Simulation summary

compound; symmetry; system; method; remark; result
amorphous In-Ga-Zn oxide (In:Ga:Zn = 4:1:1); -; O atom (neighbours Ga at 1.80 Å (which has 4 O), Zn at 1.97 Å (4 O), In at 2.13 Å (6 O)), defect-free, quenched sample 1, 1 eV broadening, energy scale calibrated to ZnO's measured peak; LAK with a full core hole on r²SCAN geometries; "such values missed their lab check; a learned potential made the glass"; "photon energy at which the O K-edge absorption cross section first reaches 0.25 Mb 532.24 eV; center of mass of the O K-edge XAS spectrum between 528 and 548 eV 538.22 eV; 1st peak energy in O K-XANES (of 2 peaks) 535.9 eV; position of the 2nd of 2 oxygen K-edge absorption peaks 538.4 eV"
Li₂IrGa intermetallic; F4̄3m; -; PBEsol + Boltzmann transport with electron-phonon scattering; the same calculation in r2SCAN missed its lab check; "resistivity due to electron-phonon scattering at 295 K 6.57 μΩ-cm; electron mean free path at 295 K, ρλ/ρ_ph 15.3 nm"
HfZrO4; Pc; Cr on Hf's site, an ordered alloy, in its lowest form at each charge; hybrid DFT (HSE06); not checked against measurements; V_rel (q = 0) -2.7 Å³
elementary step SiH₃N(CH₃)₂* + * → SiH₂N(CH₃)₂* + H* on C54-TiSi₂(111) with Si termination; -; -; rev-vdW-DF2; this method missed its lab check; "barrier height from the adsorbed reactant to the transition state 0.02 eV; apparent activation barrier, referenced to the gas-phase reactant -1.01 eV"